compound, case, functional, upward displacement of the O atom at 6.59 fs [Å], upward displacement of the O atom at 14.89 fs [Å], upward displacement of the O atom at 25.74 fs [Å], upward displacement of the O atom at 39.44 fs [Å], upward displacement of the O atom at 61.82 fs [Å]
O/Ru(10-10) at a coverage of 8.7 atoms/nm², "recoil ejection of O from the surface, single trajectory, topmost O bonded to 3 Ru atoms of the slab and given 6.022 eV of kinetic energy along the outward normal, 0.92 nm² supercell, T = 0 K", r2SCAN molecular dynamics, 0.53, 1.06, 1.56, 2.02, 2.56